A Fe_Pt center (next to 3 Ca, 3 In, 1 La and 4 Pt) in CaLaPt4In2 in P-6m2, No. 187 (sublattice concentration 1/16) was studied in r2SCAN (remark: doubtful), where its net magnetic moment of the simulation cell (spin only) equals 2.285 Bohr magnetons.
A C_N center (site 2 of 4) in SnSi2N4 in Cc, No. 9 (sublattice concentration 1/16) was studied in PBEsol, where its net magnetic moment of the simulation cell (spin only) equals 0.999 Bohr magnetons and its maximum site-projected spin moment equals 0.345 Bohr magnetons.
Within PBEsol, a Na_Ca center in potassium calcium chloride (KCaCl3) in Cmcm, No. 63 (sublattice concentration 1/6) (remark: doubtful: the moment doesn't fit the electron count, so bands are partly filled on this k-mesh) is found to have a net magnetic moment of the simulation cell (spin only) of 0.803 Bohr magnetons and a maximum site-projected spin moment of 0.124 Bohr magnetons.
A Vac_O^0 center (site 2 of 2) in ScVO3 in Pnma, No. 62 (40-atom simulation cell) was studied in PBEsol, where its net magnetic moment of the simulation cell (spin only) equals 16 Bohr magnetons and its maximum site-projected spin moment equals 1.519 Bohr magnetons.
A F_i^0 center in SnHfGe2O7 in C2, No. 5 (33-atom simulation cell) was studied in PBEsol, where its net magnetic moment of the simulation cell (spin only) equals 1 Bohr magnetons and its maximum site-projected spin moment equals 0.211 Bohr magnetons.
Within HISS, a Vac_Ti^0 center (site 3 of 3) in HfTi3VN5 in Cm, No. 8 (30-atom simulation cell) (remark: doubtful: the cells may be in different spin or electronic states, so their differences needn't come from the stated change) is found to have a net magnetic moment of the simulation cell (spin only) of 2.28 Bohr magnetons.
A Ba_La center in double perovskite MgLa2ZrO6 (sublattice concentration 1/8) was studied in PBEsol, where its net magnetic moment of the simulation cell (spin only) equals 0.998 Bohr magnetons and its maximum site-projected spin moment equals 0.129 Bohr magnetons.
Within rVV10, a S_N center in C3N in Cmmm, No. 65 (x_S = 6.25%) is found to have a net magnetic moment of the simulation cell (spin only) of 0.943 Bohr magnetons and a maximum site-projected spin moment of 0.350 Bohr magnetons.